Computed values

According to rVV10, TeAsBr (P6₃mc, no. 186) (remark: without LO-TO splitting) has a maximum zone-center phonon frequency (no LO-TO splitting) of 224 cm⁻¹. At the rVV10 level, CrGa2Se4 (P-3m1) (remark: without LO-TO splitting) shows a maximum zone-center phonon frequency (no LO-TO splitting) of 245 cm⁻¹. According to rMS-RPBEl, Co₇Al (Fm3̄m, no. 225) has a formation energy per atom of -0.14 eV atom⁻¹. According to DFT (r2SCAN), PdAuAgGa (I-4m2) has a volume of 16.0 Å^3/atom. According to DFT-PBEsol, BaSe₂S (Cc, no. 9) has a formation energy per atom of -0.99 eV atom⁻¹. According to MS-PBEl, CdIr₂Ge₂ (I4/mmm, no. 139) has a density of states N(E) averaged over approximately EF ± 0.2 eV of 0.278 states/eV per atom. According to DFT-PBEsol, Pb₄PtS₄Se (R3̄m, no. 166) (remark: doubtful) has a density of states N(E) averaged over approximately EF ± 0.2 eV of 0.336 states/eV per atom. According to HISS, ZrV₄W (F4̄3m, no. 216) (at 6 GPa) has a computed band gap Eg of 0.00 eV.